Calculations on a Fe–N defect pair (Fe(Ga)–N(i)) in wurtzite GaN (charge 0, Cs symmetry, local vibrational mode: the 3rd highest of 4, in a phonon gap) with PBEsol at r²SCAN's lattice (remark: its lab check passed, but had no case like this) yield a ν_harm of 471 cm⁻¹.

With r2SCAN, we obtain for an In atom (with a share of the trapped electrons; neighbours O at 2.12, 2.15, 2.18 and 2.44 Å; nearest metal In at 2.84 Å; 4.49 Å from the defect) at interstitial H (charge -1; as a hydroxyl; nearest metals Ga at 2.3 Å, Ga at 2.3 Å, Zn at 2.8 Å, Zn at 3.0 Å and In at 3.0 Å) in amorphous oxide with a metal composition of In:Ga:Zn = 1:2:1 (remark: not checked against measurements; a learned potential made the glass; metals trap two of the electrons, and in HSE06 such forms are almost never as stable as charge +1; includes a lasting rearrangement of the glass; without the cell's charged background, about 0.2 eV higher per unit of positive charge; with the core hole its sign may differ) an In 1s BE shift (initial state only) vs. mean In BE of the defect-free film of 0.15 eV and a change in the atom's initial-state In 1s binding energy on introducing the defect of 0.39 eV.

Calculations on adsorbed H atom on H-precovered Ru(10-15), precoverage 8.9 × 10¹⁴ cm⁻² (simulation cell of 1.69 nm² in the surface plane) with optB88-vdW//rev-vdW-DF2 (remark: the same calculation in rev-vdW-DF2 missed its lab check on clean surfaces; the clean surface's cell may differ in width) yield a weakening of adsorption relative to the clean surface (positive if weaker) of 0.19 eV.

With RPBE//rev-vdW-DF2, we obtain for CH3CH2OH on the (111) face of iridium precovered by N,N′-dimethylacetamidinate at 2.5 per nm² (1.61 nm² cell, Me-amd: N,N'-dimethylacetamidinate) (remark: the same calculation in rev-vdW-DF2 missed its lab check on clean surfaces; the clean surface's cell may differ in width; it binds differently on the clean surface) a weakening of adsorption relative to the clean surface (positive if weaker) of 0.05 eV.

Calculations on a F–vacancy defect pair (F(O)–V(Mg)) in B1 MgO (charge 0, spin 1/2, about C4v symmetry, nucleus: Mg with 6 O at 2.01 to 2.23 Å, 2.23 Å from the atom with the most spin) with HSE06 (remark: HSE06, which gave the structure, may spread the hole too far; the isotropic part lacks core polarization) yield a ²⁵Mg isotropic hyperfine coupling constant of 5.56 MHz and a ²⁵Mg axial hyperfine parameter b (A∥ = a + 2b) of -0.83 MHz.

With harmonic transition-state theory on rev-vdW-DF2, we obtain for the reaction MoHCp(CO)3* → MoHCp(CO)2* + CO* on Mo(110) precovered with 9.1 CO per nm² (simulation cell of 1.75 nm² in the surface plane) (remark: this method missed its lab check on clean surfaces' barriers; the saddle has no imaginary mode on a rigid slab; any barrier to entering the layer is left out; may be too fast, as any rise to the separated fragments isn't counted) a log10 of the reactive sticking coefficient at 300 °C, neglecting site blocking by the layer of 0.0.

Calculations on the gas-phase dissociative ionization e⁻ + SbH(NEtMe)2 → Sb(NEtMe)2 + H⁺ + 2 e⁻ with B2GP-PLYP-D3(BJ)//ωB97X-D3(BJ) (remark: not checked against measurements) yield a thermodynamic threshold energy at 0 K of 16.21 eV.

With RPBE-D3//r²SCAN+rVV10, we obtain for MgCp2 adsorbed on bare rutile TiO2(110) (coverage 0.87 per nm², reacted: split into MgC5H5 (on O) and C5H5 (on Ti), 5 Mg-C bonds opened) (remark: not checked against measurements; depends on the slab's thickness; other products may be lower) a reactive adsorption energy from the gas (negative if exothermic) of -1.71 eV.

Calculations on Ga substituting for As near the interface of Al2O3 with the cation-terminated In0.5Ga0.5As(001) surface ((2 Ga, 2 In)-coordinated site in In0.5Ga0.5As, d = 0.7 Å from interface 2, lower cation-terminated (001) face in contact with Al2O3) with HSE06 (remark: one site in one model; includes a wider rearrangement of the stack; the defect moves or rebonds away from this site; not converged with the cell's size; this method missed its lab check) yield a (+2/0) charge transition level above the VBM of In0.5Ga0.5As of 0.52 eV, an energy from the +2/0 defect transition level up to the In0.5Ga0.5As CBM of 0.00 eV, a trap energy ET − EV for the +2/0 transition, with respect to the a-Al2O3 valence band of 2.45 eV and a CTL (+2/0) depth below the a-Al2O3 CBM of 2.99 eV.

With ωB97M-V/SMD//B3LYP-D4, we obtain for the intermediate minimum on the reaction profile for Ge–Si scission by OH⁻ in the water-solvated SiGe model cluster GeH2(SiH3)-SiH3 (6 further explicit waters, etchant at 1 mol/L, direct path with no adduct; at this point: with the bond broken and a new group on the center) an IAO-derived charge of the germanium center of 0.64 e, an IAO charge on the leaving Si of -0.28 e and a Wiberg bond index (WBI) for the new Ge-O bond of 0.71.

Calculations on a single Nb_Si substitution in the top atomic plane of the Si-terminated (021) surface of C49-TiSi2 (a<c<b cell choice) with RPBE on rescaled rev-vdW-DF2 geometries (remark: the same calculation in rev-vdW-DF2 missed its lab check on pure metals; the real surface would probably be partly covered by its own adatoms; metastable, as the impurity lies lower away from the site) yield an energy to replace one silicon atom with niobium using the elemental solids as reservoirs of 1.35 eV and an energy of segregation from the corresponding site 5.4 Å deep to this site (negative if favorable) of 0.17 eV.

Calculations on an In atom (bonded to 5 O at 2.01 to 2.26 Å) in amorphous In-Zn oxide (In:Zn = 5:1) (defect-free, quenched sample 5) with LAK on r²SCAN geometries (remark: such values missed their lab check, which had only other elements; a learned potential made the glass; the sign means little, as η is near 1) yield a ¹¹⁵In quadrupolar coupling constant C_Q of 243 MHz.

With TASK, we obtain for the V_P-F complex near the interface of Al2O3 on In-terminated InP(001) (2.0 Å beneath interface 1 in InP, upper cation-terminated (001) InP–Al2O3 interface) (remark: one site in one model; includes a wider rearrangement of the stack; its depth differs with its charge; the same calculation in HSE06 missed its lab check) a (+2/0) charge transition level above the VBM of InP of 0.36 eV and a (0/-2) charge transition level above the VBM of InP of 1.62 eV.

With PBEsol ΔSCF on r²SCAN+rVV10 geometries, we obtain for a Cl atom (in Cl4Mo; bonded to Mo, and to Ag of the surface; one of 3 alike) of the adsorbed product of the step MoCl5 → MoCl4* + Cl* on adsorbate-free Ag(111) (adsorbed at a surface density of 0.87 × 10¹⁴ per cm²) (remark: not checked against measurements; may be in another magnetic state; the product may have lower forms) a Cl 2p3/2 binding energy shift relative to Cl bonded to H in gas-phase HCl (work function of the adsorbate-free surface added) of -5.48 eV.

Calculations on a C atom (in C2H3O2; bonded to 3 H and C) of reacted acetic acid (split into C2H3O2 (on Zn) and H (on O)) on hydroxylated wurtzite ZnO(10-10) slab with surface densities of 3.0 terminal OH, 3.0 bridging OH and 3.0 H2O per nm² (adsorbed at a surface density of 0.75 × 10¹⁴ per cm²) with r²SCAN ΔSCF on r²SCAN+rVV10 geometries (remark: other products may be lower) yield a C 1s core ionization energy (relative to the vacuum level of the surface with no adsorbate, calibrated using one experimental peak) of 290.16 eV.

With CCSD(T)//ωB97X-D3(BJ), we obtain for the gas-phase proton-transfer reaction MoCl4 + CH3SH → Mo(CH3S)Cl3 + HCl (remark: the same calculation in ωB97M-V missed its lab check on activation energies; its basis overbinds saddles with such heavy atoms, so the barrier is probably too low) a ΔH‡ (298 K, triplet path, vs. separated reactants) of 21.7 kJ mol⁻¹.

With r²SCAN with semicore states, we obtain for an O atom (bonded to 4 Zn at 1.86 to 2.06 Å) in non-crystalline In-Zn oxide of metal composition In:Zn = 1:5 (pristine structure from quench run 5) (remark: such values missed their lab check; a learned potential made the glass; the sign means little, as η is near 1) a C_Q(¹⁷O) of -1.80 MHz.

With HSE06, we obtain for a F–Zr defect pair (F(O)–Zr(Si)) in α-quartz SiO2 (space group No. 154) (charge 0, spin 1/2, about C1 symmetry, nucleus: O with 2 Si at 1.62 Å, 3.36 Å from the atom with the most spin) (remark: this charge is never the stable one) a p-orbital spin population in the atom's PAW sphere of 0.020 electrons.

With PBEsol (partly with r²SCAN force constants) + T-matrix and Boltzmann transport, we obtain for Gd on the Ga site in monoclinic Ga2O3 (octahedral Ga position, charge q = 0, defect density 1e20 cm⁻³) (remark: the same calculation in r2SCAN missed its lab check) an average inverse relaxation time for phonon-defect scattering at 1.5 THz of 25 ns⁻¹, an average inverse relaxation time for phonon-defect scattering at 2 THz of 130 ns⁻¹, an average inverse relaxation time for phonon-defect scattering at 3 THz of 100 ns⁻¹, an average inverse relaxation time for phonon-defect scattering at 4 THz of 60 ns⁻¹ and an average inverse relaxation time for phonon-defect scattering at 6 THz of 63 ns⁻¹.

Calculations on gaseous Fe(CO)4 (name: tetracarbonyliron) with G0W0@ωB97X-D3(BJ)//ωB97X-D3(BJ) (remark: not checked against measurements; a ground state's spin is unsure) yield a binding energy of occupied level 1 counted down from the HOMO, degenerate levels counted once of 8.0 eV, a binding energy of occupied level 2 counted down from the HOMO, degenerate levels counted once of 8.0 eV, a binding energy of occupied level 3 counted down from the HOMO, degenerate levels counted once of 8.1 eV, a binding energy of occupied level 4 counted down from the HOMO, degenerate levels counted once of 8.3 eV, a binding energy of occupied level 5 counted down from the HOMO, degenerate levels counted once of 9.0 eV and a binding energy of occupied level 6 counted down from the HOMO, degenerate levels counted once of 9.2 eV.

With r2SCAN, we obtain for Ca on Ru's site in Ru2Al3 (space group I4/mmm) (remark: not checked against measurements) a defect formation energy of dissolved Ca, chemical potentials fixed by bulk Ca and bulk Ru of 3.76 eV.

With r²SCAN on HSE06 geometries, we obtain for a N–Sn defect pair (N(O)–Sn(Hf)) in monoclinic HfO2 (space group No. 14) (net charge +2, electron spin 1/2, host O site with 3 bonds to Hf averaging 2.08 Å, symmetry close to C1) a total net spin on hafnium atoms of 0.01 electrons, a total net spin on nitrogen atoms of 0.77 electrons, a total net spin on oxygen atoms of 0.23 electrons and a total net spin on tin atoms of 0.00 electrons.

With PBE0-D3(BJ)/SMD//B3LYP-D4, we obtain for Si-H bond cleavage in Si(SiH3)3-H (Si cluster model) by aqueous F⁻ (with 4 extra explicit water molecules and 1 M etchant, via an associative route) (remark: this method missed its lab check) a relative Gibbs energy of the pre-reactive complex (25 °C, separated reactants as zero) of 32.4 kJ mol⁻¹, a Gibbs free energy of the first transition state (Si-F bond formation) relative to the separated reactants at 25 °C of 65.6 kJ mol⁻¹, a relative Gibbs energy of the intermediate adduct (25 °C, separated reactants taken as zero) of 59.5 kJ mol⁻¹, a ΔG_TS2 (Si-H breaking + H transfer, T = 25 °C, relative to the free reactants) of 121.8 kJ mol⁻¹ and a ΔG(separated reactants → product complex) at 25 °C of 19.4 kJ mol⁻¹.

Calculations on an In atom (bonded to 6 O at 2.08 to 2.38 Å) in amorphous oxide with a metal composition of In:Ga:Zn = 10:1:1 (pristine structure from quench run 6) with LAK on r²SCAN geometries (remark: such values missed their lab check, which had only other elements; a learned potential made the glass) yield a ¹¹⁵In quadrupolar coupling constant C_Q of -237 MHz.